Simulation summary

crystal & space group & system & functional & remark & result \\
\hline
SrO:Mg (rock salt, 2 Mg_Sr in 16 f.u.) & - & one quasi-random cell, stress-free, space group Cm, pseudocubic axes a ≤ b ≤ c & LDA & not checked against measurements & lattice constant a 4.972 Å; lattice constant b 5.008 Å; lattice constant c 5.008 Å; volume per formula unit 31.17 Å³ \\
a (110) superlattice of perovskite BaTiO3 and BaZrO3 & - & 1 and 1 cation planes in turn, stress-free, space group P4mm, pseudocubic axes a ≤ b, single domain at 0 K and fixed strain & LDA & the same calculation in r2SCAN+rVV10 missed its lab check; the cell is polar, so this may be a frozen ferroelectric's response & permittivity between fields of ±1 MV/cm (normal to the layers) 60.5; polarization induced by 1 MV/cm (normal to the layers) 5.27 μC/cm²; energy density stored at 1 MV/cm (normal to the layers) 2.59 J/cm³ \\
Al diffusion along the coincidence interface of Ru(0001) with Si-terminated 3C-SiC(111) & - & matched at 4:3 surface cells, rotated by 30°, SiC strained by 1.4% and 1.4% & RPBE & the same calculation in r2SCAN missed its lab check; an idealized interface & migration barrier of the pair of substitutional Al and a vacancy on Ru sites (along [2-1-10]) 1.74 eV; migration barrier of the pair of substitutional Al and a vacancy on Ru sites (along [01-10]) 1.74 eV \\
reaction Cu(Me-amd)* → Cu* + Me-amd* on Al-terminated θ-CuAl2(001) precovered with 15.7 Al per nm² & - & 1.46 nm² cell, Me-amd: N,N'-dimethylacetamidinate & r2SCAN+rVV10//rev-vdW-DF2 & the same calculation in rev-vdW-DF2 missed its lab check on clean surfaces' barriers; the clean surface was searched harder than the layer; the clean surface's value is doubtful & energy of the transition state less that on the clean surface, both relative to the gas -0.44 eV \\
Al:Hf0.25Zr0.75O2 in the antipolar Pbca phase, 6.25 cation% Al, with compensating V_O on 1.56% of O sites & - & stress-free, one quasi-random Zr23Hf7Al2O63 cell & r2SCAN+rVV10 & - & mean Bader charge of Al 2.59 e; mean Bader charge of Zr 2.69 e; mean Bader charge of Hf 2.73 e; mean Bader charge of O -1.37 e \\
clean (0001) surface of ruthenium & - & band of the antisymmetric Ru-C stretch of CH bonded to two C and two Ru (mixed with the antisymmetric Ru-C stretch of CH bonded to two C and Ru; one mode per cell) at the reacting site after the step RuCp2 → C10H9Ru* + H* (RuCp2 dissociates at a C-H bond of a ring), 1.0 nm² cell & r2SCAN+rVV10 & such values missed their lab check in r2SCAN+rVV10; the product may have lower forms & harmonic wavenumber 450 cm-1; harmonic wavenumber with D in place of H 429 cm-1 \\
a-In-Ga-O (cation ratio In:Ga = 1:5) & - & O atom (bonded to 3 Ga; to 2 Ga without the defect; 3.92 Å from the defect) at interstitial H (charge -1; as a hydroxyl; nearest metals Ga at 2.2 Å, Ga at 2.3 Å, Ga at 2.3 Å, Ga at 2.6 Å and Ga at 2.7 Å) & LAK on r2SCAN geometries & such values missed their lab check; a learned potential made the glass; metals trap two of the electrons, and in HSE06 such forms are almost never as stable as charge +1; includes a lasting rearrangement of the glass & quadrupole coupling C_Q of ¹⁷O 5.34 MHz \\
wurtzite AlN & P6_3mc, hexagonal & V_Al–C_N pair, net spin 0 μB at charge +2 and 1 μB at charge +1 & DD-r2SCAN & it has rearranged away from the named sites; the same atoms are lower as another defect; one charge is never the lowest (negative U); an unsure charge correction; other motions may carry the capture; such barriers missed their lab check, and real ones can be far lower & Marcus capture barrier (electron capture at charge +2) 1.00 eV \\
layered hexagonal (held flat) ZnO with Si on 4.17% of the cation sites and compensating vacancies on 4.17% of the cation sites & - & stress-free, one quasi-random Zn44Si2O48 cell & PBEsol & the same calculation in HSE06 missed its lab check & calculated band gap (counting any defect levels) 0.8 eV \\
transition state for the gas-phase protolysis reaction WClF5 + HCl → WCl2F4 + HF & - & singlet path & ωB97X-D3(BJ) & - & magnitude of the imaginary frequency 501 cm-1; total Hirshfeld charge on the first reactant's atoms -0.04 e \\
AlSc & Pm-3m, cubic & antisite disorder, long-range order parameter 0.00, where 1 is ordered and 0 random, begun with parallel moments & PBEsol & the lattice partly rebuilt itself on relaxing; a cell changed shape, which a film might not allow; relaxed without spin & shortest distance from Al to the nearest Al 2.51 Å; shortest distance from Al to the nearest Sc 2.62 Å; shortest distance from Sc to the nearest Sc 2.79 Å \\
the aqueous cleavage of the Ge-Si bond of Ge(SiH3)(OH)2-SiH3 (a cluster model of SiGe) by water & - & 2 further explicit waters, in pure water, direct path with no adduct & LC-ωPBE-D3(BJ)/SMD//B3LYP-D4 & this method missed its lab check; ωB97M-V's barriers for Ge and SiGe are far above those from measured etch rates & Gibbs energy barrier at 25 °C (largest rise from the reactants or any minimum reached first) 176.6 kJ/mol; log10 of the Eyring rate per bond in s⁻¹ (25 °C, in pure water) -18.1 \\
wurtzite ZnO & P6_3mc, hexagonal & V_O–Na_Zn pair, net spin 0 μB at charge +1 and 1 μB at charge 0 & r2SCAN + one-dimensional multiphonon theory with HSE06 coupling & one charge is never the lowest (negative U); one charge would lose its carrier to a band; other routes probably dominate; such values missed their lab check badly, and real capture can be far faster & direct multiphonon capture cross-section at 300 K (electron capture at charge +1) 1e-17 cm² \\
H3O⁺-mediated hydrolytic cleavage of the Si–Si bond in the silicon model cluster SiF3-SiH3 in aqueous acid & - & 3 further explicit waters, etchant at 1 mol/L, associative path & r2SCAN-D4/SMD//B3LYP-D4 & this method missed its lab check; the change with temperature is unreliable; probably too high, as the hydronium must stay beside the bond & log10 of the Eyring rate per bond in s⁻¹ (80 °C, 1 mol/L of etchant) -12.2; log10 of the Eyring rate per bond in s⁻¹ (160 °C, 1 mol/L of etchant) -9.5 \\
bare monoclinic ZrO2(-111) & - & surface Zr atom (bonded to 6 O, and to N of the adsorbate; 1.1 Å below the adsorbate-free surface's top heavy atom) beside intact adsorbed HNMe2, coverage 0.75 per nm² & r2SCAN+rVV10 & - & shortest bond length Zr-O 2.09 Å; longest bond length Zr-O 2.32 Å; bond length Zr-N (to the adsorbate) 2.40 Å \\
O vacancy near the interface of m-HfO2(001) on a-SiO2 & - & 2.2 Å into the amorphous SiO2 from interface 1, total charge 0, reaction: among the atoms of Si-Si + NH3, a step that breaks Si-Si and N-H and forms Hf-O, Hf-N, Hf-O, Si-O and Si-H & r2SCAN & one path at one site in one model; not checked against measurements & reaction energy (final less initial state) -2.27 eV \\